Calculated properties

near-interfacial V_O in an amorphous SiO2/InGaZnO4 bilayer, both layers amorphous, 2-coordinated site (all Si) in amorphous SiO2, 5.6 Å away from interface 1
functional: DFT-HSE06
remark: one site in one model; one charge is only metastable; not converged with the cell's size; this method missed its lab check
(+1/0) charge transition level above the VBM of amorphous SiO2: 4.39 eV
energy from the +1/0 transition level up to the amorphous SiO2 CBM: 3.08 eV

an O vacancy near the interface of SiO2 on the polar faces of 4H-SiC, 5.0 Å into the amorphous SiO2 from interface 1, the Si face, (0001), of 4H-SiC against SiO2, at a site bonded to 2 Si
functional: DFT-HSE06
remark: one site in one model; one charge is only metastable; this method missed its lab check
(+1/0) charge transition level above the VBM of amorphous SiO2: 1.74 eV
energy from the +1/0 transition level up to the amorphous SiO2 CBM: 5.73 eV

nitrogen vacancy near the SiO2/GaN(1-100) interface, in the GaN, 0.6 Å away from interface 2, site bonded to 3 gallium and 1 silicon atoms
functional: DFT-HSE06
remark: one site in one model; a metastable level; the defect moves or rebonds away from this site; includes a wider rearrangement of the stack; not converged with the cell's size; this method missed its lab check
(+2/+1) charge transition level above the VBM of amorphous SiO2: 2.29 eV
energy from the +2/+1 transition level up to the amorphous SiO2 CBM: 5.18 eV